Computed values

| Crystal | Symmetry | System | Method | Remark | Result |
|---|---|---|---|---|---|
| decomposition of adsorbed Mo(CH3C(CH2)(CH3)N) to an adsorbed Mo atom and adsorbed CH3C(CH2)(CH3)N on the Si-terminated (110) surface of Mo3Si | - | - | RPBE//rev-vdW-DF2 | the saddle has no imaginary mode on a rigid slab; an earlier saddle may be higher | activation energy from the adsorbed reactant 0.74 eV |
| the gas-phase ion-pair formation e⁻ + SiF2(NEtMe) → SiF2⁻ + NEtMe⁺ (rearranged) + e⁻ | - | - | CCSD(T)//ωB97X-D3(BJ) | not checked against measurements | thermodynamic threshold energy at 0 K 7.00 eV |
| ZrBr4 adsorbed on Si-terminated ZrSi2(021) (axes c < a < b) | - | - | rev-vdW-DF2 | - | ΔE_ZPE upon adsorption 0.02 eV; sum of net atomic Bader charges over the adsorbate -0.39 e; work function change upon adsorption at one adsorbate per 0.92 nm² 0.77 eV; wavenumber of the stiffest harmonic adsorbate mode 246 cm^-1 |
| amorphous InGaZnO4 | - | In atom (bonded to 5 O; to 6 O without the defect; 2.34 Å from the defect) at an O vacancy (charge 0; the missing O was bonded to 1 In, 1 Ga and 2 Zn; nearest metals Ga at 1.5 Å, Zn at 1.7 Å, In at 2.3 Å, Zn at 2.6 Å and Zn at 3.3 Å) | LAK on r2SCAN geometries | such values missed their lab check, which had only other elements; a learned potential made the glass | QCC C_Q for In-115 184 MHz |
| Si(111) surface with every top-layer atom capped by a single Cl | - | recoil ejection of SiCl from the surface, kick 50° from the outward normal at a random open azimuth to the group SiCl as a whole, which has 3 Si-Si bonds to the surface and whose Si lies 2.06 Å below the highest atom, 1.15 nm² cell at 0 K, one trajectory after a recoil of 8.811 eV | r2SCAN molecular dynamics | - | ΔE_pot(t = 17.11 fs) 1.82 eV; ΔE_pot(t = 34.51 fs) 3.98 eV; ΔE_pot(t = 60.19 fs) 5.56 eV; ΔE_pot(t = 85.96 fs) 5.97 eV; ΔE_pot(t = 114.43 fs) 6.29 eV; ΔE_pot(t = 142.21 fs) 6.27 eV |
| reaction of adsorbed Al(C2H5)3 with adsorbed TiF4 to give adsorbed Al(C2H5)3F and adsorbed TiF3 on Al-terminated γ-TiAl(110) | - | - | rev-vdW-DF2 | this method puts whole depositions too far uphill | reaction energy with each species adsorbed separately 0.56 eV |
| Ta on Mo's site beside a vacancy of Te in free-standing monolayer 2H-MoTe2 | - | - | HSE06 hybrid DFT | may be a broken-symmetry spin state; such sites, shapes and spins missed their lab check | net spin magnetic moment (q = -2) 1 Bohr magnetons |
| Si adatom on RuSi(210) (CsCl prototype, Si-terminated) | - | ideal cut, lowest-energy termination | DFT (PBEsol) | the same calculation in r2SCAN missed its lab check on pure metals' adatoms; this ideal face wouldn't be stable in equilibrium | migration barrier along [001] 0.91 eV; migration barrier perpendicular to [001] 1.23 eV |
| 4H-SiC | P63mc | Cl dopant on a C site (ClC), 4H polytype, charge 0, spin 1/2, on the hexagonal site of C, about Cs symmetry, nucleus: C with 4 Si at 1.88 to 1.89 Å, 4.38 Å from the atom with the most spin | PBEsol on HSE06 geometries | - | isotropic HFCC for ¹³C 23.4 MHz; ¹³C anisotropic hyperfine parameter b (A∥ = a + 2b) 1.54 MHz; spin density integrated over the atom's Voronoi cell 0.017 electrons |
| P substituting for Al at the coincidence interface of NiAl(110) with Ru(0001) | - | one solute atom per 0.93 nm², matched at 8:15 surface cells, rotated by 30°, Ru strained by -0.2% and -2.2% | RPBE | not checked against measurements; an idealized interface, with no sites tried inside the Ru | E_seg at the most stable segregation site, relative to a substitutional site in bulk NiAl (negative if bound) -0.59 eV |
| gaseous SnBrI | - | name: bromoiodotin | binary-encounter-Bethe (BEB) theory on Hartree-Fock orbitals with an ωB97M-V threshold | not checked against measurements | total electron-impact ionization cross section at 70 eV 13.3 Å²; total electron-impact ionization cross section at 100 eV 12.1 Å²; total electron-impact ionization cross section at 200 eV 8.68 Å²; total electron-impact ionization cross section at 500 eV 4.72 Å²; total electron-impact ionization cross section at 1000 eV 2.77 Å² |
| gaseous HfF4(PH3)⁻ | - | doublet, anion of: tetrafluoro(phosphine)hafnium | ωB97X-D3(BJ) | - | largest fluorine–hafnium–phosphorus bond angle 142 degrees |
| clean Si(001)-2×1, with one As atom just under the site | - | reaction SiH3CH3(g) → SiH2CH3* + H* (dissociative adsorption) at the two atoms of one dimer (bare Si and bare Si), 2.36 nm² cell | r2SCAN+rVV10 | - | d(Si–Si) at the TS (bond formed) 2.76 Å; d(H–Si) at the TS (bond formed) 1.59 Å; TS bond length of the Si–H bond that is cleaved 1.77 Å; lower limit of the transition-state imaginary frequency 160 cm^-1 |
| gas-phase dissociation SeH(OMe)⁺ → SeH + OCH3⁺ (rearranged) | - | - | ωB97M-V//ωB97X-D3(BJ) | not checked against measurements | dissociation energy (T = 0 K) 0.56 eV |
| the gas-phase dissociative ionization e⁻ + LaO(OH) → LaO + OH⁺ + 2 e⁻ | - | - | r2SCAN-D4//ωB97X-D3(BJ) | not checked against measurements | thermodynamic threshold energy at 0 K 17.70 eV |
| clean W(110) | - | reaction ZrCl4 → ZrCl3* + Cl* at a full inhibitor layer of (dimethylamino)trimethylsilane (bound by SiMe3(NMe2) → SiC5H14N* + ½ H2; 2.0 per nm²), less one molecule per cell,, 1.48 nm² cell, gas at 10 Pa | transition-state theory on r2SCAN+rVV10 | not checked against measurements; the product can fall back, so it assumes a further step that takes 1 s; with estimated vibrations | log10 of the net turnover frequency in s⁻¹ at 150 °C, neglecting competing reactions -4.3; log10 of the net turnover frequency in s⁻¹ at 250 °C, neglecting competing reactions -3.5; log10 of the net turnover frequency in s⁻¹ at 350 °C, neglecting competing reactions -2.9 |
| bare Ru(0001) | - | reaction AlCl3 → AlCl2* + Cl* at a full inhibitor layer of aniline (bound by aniline → C6H6N* + ½ H2; 1.9 per nm²), less one molecule per cell,, 1.57 nm² cell, gas at 10 Pa | transition-state theory on r2SCAN+rVV10 | not checked against measurements; the product can fall back, so it assumes a further step that takes 1 s; with estimated vibrations | log10 of the net turnover frequency in s⁻¹ at 150 °C, neglecting competing reactions 4.2; log10 of the net turnover frequency in s⁻¹ at 250 °C, neglecting competing reactions 3.7; log10 of the net turnover frequency in s⁻¹ at 350 °C, neglecting competing reactions 3.3 |
| missing oxygen atom in amorphous In-Ga-Zn oxide with In, Ga and Zn in the atomic ratio 2:3:1 | - | 174-atom sample no. 2 | HISS + transition-state theory with r2SCAN prefactors | a learned potential made the glass; not checked against measurements; the highest saddle's energy is only estimated; corrected for the glass's own relaxation | log10 diffusion coefficient (cm²/s) of the defect with charge +2 at T = 100 °C -31.2; log10 diffusion coefficient (cm²/s) of the defect with charge +2 at T = 200 °C -24.8; log10 diffusion coefficient (cm²/s) of the defect with charge +2 at T = 300 °C -20.7; log10 diffusion coefficient (cm²/s) of the defect with charge +2 at T = 400 °C -17.8 |
| single gas-phase pair of neutral Be and F atoms | - | lowest electronic state found, relative to the separate atoms | scalar-relativistic r2SCAN | not checked against measurements | pair potential V(r) at r = 0.25 Å 568.6 eV; pair potential V(r) at r = 0.3 Å 381.9 eV; pair potential V(r) at r = 0.35 Å 270.9 eV; pair potential V(r) at r = 0.4 Å 201.9 eV; pair potential V(r) at r = 0.45 Å 156.5 eV; pair potential V(r) at r = 0.5 Å 121.6 eV |
| bare TiN (100) substrate | - | B atom (bonded to 3 F, and to N of the surface) of intact adsorbed BF3, coverage 0.86 per nm² | r2SCAN on r2SCAN+rVV10 geometries | - | ground-state QTAIM charge of B 2.40 e; Q_Bader of B (final state, incl. core-hole charge) 1.90 e; number of electrons gained by the adsorbate on core-hole formation from Bader analysis, which overestimates the charge transfer 0.93 |
| (0001) face of beta-Si3N4 carrying 6.0 NH2 sites and 6.0 NH sites per nm² | - | band of the antisymmetric Mo-F stretch of F bonded to Mo (mixed with the motion of the slab's own bonds; the higher in wavenumber of 2 such; 2 modes per cell) at the reacting site after the step N-MoF5* + NH3 → N-MoF4(NH2)* + HF (earlier: MoF6 binds at N-H and loses F as HF; one surface proton had also moved), 1.5 nm² cell | rev-vdW-DF2 | such values missed their lab check in r2SCAN+rVV10; the product may have lower forms; less sure, as it couples to atoms that were held | intensity-weighted ⟨ν̃_harm⟩ 529 cm^-1 |
| the reaction Co(CH2CHCH)* → Co* + CH2CHCH* on Co(0001) | - | - | optB88-vdW//rev-vdW-DF2 | the same calculation in rev-vdW-DF2 missed its lab check; the saddle has no imaginary mode on a rigid slab | activation energy from the adsorbed reactant 0.07 eV |
| F_O in amorphous In-Ga-Zn-O (In:Ga:Zn = 3:1:1) | - | at an O site originally bonded to Zn at 1.96 Å, Zn at 2.06 Å, In at 2.08 Å, Zn at 2.14 Å | DD-PBE0 | a learned potential made the glass; not checked against measurements; one site in one model | ΔE for filling V_O with ½F2 (q = 0 → +1, E_F = E_CBM, negative if favorable) -4.12 eV; ΔE for filling V_O with ½F2 (q = +2 → +1, E_F = E_CBM, negative if favorable) -4.68 eV |
| bare Mo(110) | - | ordered monolayer of the amine C18H39N (R-NH2 → RNH2*, R = octadecyl) | BEEF-vdW on rev-vdW-DF2 geometries | not checked against measurements; a small difference, which magnifies errors | energy change per molecule added on taking the packing density from 3.58 to 4.09 per nm² (negative if energy is released) -1.1 eV; energy change per molecule added on taking the packing density from 4.09 to 4.77 per nm² (negative if energy is released) -2.6 eV |